First-principles data

Q: What does r2SCAN on HSE06 geometries give for a F(O)-P(Si) pair in α-quartz SiO₂ (charge -1, spin 1/2, about C1 symmetry, nucleus: O with 2 Si at 1.60 to 1.67 Å, 3.69 Å from the atom with the most spin) (remark: this charge is never the stable one; in a test radical the isotropic part was over 25% off the all-electron value)?
A: The isotropic ¹⁷O hyperfine coupling a is -26.0 MHz and the axial ¹⁷O hyperfine coupling b (A∥ = a + 2b) is -5.30 MHz.

Q: What does PBE0-D3(BJ)/SMD//B3LYP-D4 with 12 explicit outer waters give for [Cu(H₂O)₄]⁺(aq) + C₂H₂N₃⁻(aq) ⇌ [Cu(C₂H₃N₃)(OH)](aq) + 3 H₂O (ligand, in any protonation state: 1,2,4-triazole) (remark: the same calculation in ωB97M-V/SMD missed its lab check; the method's mean absolute error on like measurements is 2.2 log units)?
A: The log10 of the binding constant at 25 °C is 7.4.

Q: What does r2SCAN meta-GGA give for an In atom (bonded to 6 O; 3.96 Å from the defect) at an O vacancy (charge 0; the missing O was bonded to 3 In and 1 Zn; nearest metals In at 1.9 Å, In at 2.0 Å, In at 2.4 Å, Zn at 2.7 Å and Ga at 3.6 Å) in amorphous In-Ga-Zn oxide (In:Ga:Zn = 4:1:1) (remark: not checked against measurements; a learned potential made the glass; it may ionize in a larger cell; with the core hole its sign may differ)?
A: The initial-state In 1s binding-energy shift (relative to its element's mean in the defect-free film) is -0.13 eV and the initial-state In 1s binding-energy shift (relative to the same atom without the defect) is -0.01 eV.

Q: What does HSE06 on r2SCAN geometries give for an O atom (neighbours Ga at 1.77 Å (which has 3 O), Ga at 1.78 Å (4 O); 2.85 Å from the defect) at an O vacancy holding two H (charge +1; as H2; the missing O was bonded to 1 In and 2 Ga; nearest metals Ga at 1.9 Å, Ga at 2.2 Å, In at 2.4 Å, Ga at 3.3 Å and Ga at 3.6 Å) in amorphous In-Ga oxide (In:Ga = 1:5) (remark: not checked against measurements; a learned potential made the glass; this form is never the stable one in HSE06)?
A: The isotropic ¹⁷O hyperfine coupling is -23.7 MHz, the principal ¹⁷O hyperfine value (smallest in size) is -10.2 MHz, the principal ¹⁷O hyperfine value (middle in size) is -10.9 MHz and the principal ¹⁷O hyperfine value (largest in size) is -49.9 MHz.